Computed values

Q: What does scalar-relativistic r2SCAN give for the Cr + Mo system (two neutral atoms in free space) (lowest state found, E(AB) − E(A) − E(B)) (remark: not checked against measurements)?
A: The interatomic potential at 2 Å is -1.307 eV.

Task: estimate the scalar-relativistic LDA result for the C + Ar system (two neutral atoms in free space) (lowest state found, E(AB) − E(A) − E(B)) (remark: not checked against measurements).
Answer: interatomic potential at 2.4 Å -0.322 eV